Computed values

t-tellurium, substitutional iodine, 3.7% I substitution; DFT (LDA); theoretical HOMO-LUMO energy gap ΔE_HL 0.000 eV
kesterite copper zinc tin sulphide, neutral missing tin atom, 32 atoms per supercell; optB88-vdW; theoretical HOMO-LUMO energy gap ΔE_HL 0.000 eV
TiMoSeTe3 (space group P3m1), Cl substituting for Te (site 1 of 3), 16.7% Cl; rev-vdW-DF2; theoretical HOMO-LUMO energy gap ΔE_HL 0.000 eV
Al2NP (space group P3m1, no. 156), germanium substitutional on phosphorus, 1 of 9 replaced; DFT-HSE06; theoretical HOMO-LUMO energy gap ΔE_HL 0.000 eV
SiSn (space group Imm2, no. 44), neutral antisite silicon on the tin sublattice (site 3 of 3), 30 atoms per supercell; PBE+D3(BJ); theoretical HOMO-LUMO energy gap ΔE_HL 0.053 eV
AgCuIn2Se4 (space group I-4, no. 82); PW91; theoretical HOMO-LUMO energy gap ΔE_HL 0.000 eV
B2AsSb (space group P-4m2), neutral Sb vacancy, 32-atom cell; DFT-PBE; theoretical HOMO-LUMO energy gap ΔE_HL 0.000 eV
aluminum orthophosphate (space group I-4, no. 82), tin substitutional on aluminum, 1 of 5 replaced; HSE06@PBE; theoretical HOMO-LUMO energy gap ΔE_HL 1.396 eV; cell spin magnetic moment 1 μB; max. atomic spin moment m_s 0.267 μB